Calculated properties

transition-state theory on r2SCAN+rVV10 (no better than guessing on published processes) run on clean (111) surface of copper in comparison with amorphous SiO2 bearing 4.1 OH per square nanometer, initial uptake of HfCl4 after the inhibitor acetylacetone (enol) (100 Pa; a full layer wherever it stays), precursor pressure of 10 Pa (remark: this method missed its lab check on sticking probabilities; first steps on ideal surfaces, not a film's selectivity; one patch of a glass that a learned potential made; the slab has a lower form; this approach missed its lab check on selectivity; uptake on Cu(111) may be too high) finished: log10 of the uptake rate ratio of Cu(111) to SiO2 at 150 °C = 0.0, log10 of the uptake rate ratio of Cu(111) to SiO2 at 250 °C = 0.0, log10 of the uptake rate ratio of Cu(111) to SiO2 at 350 °C = 0.0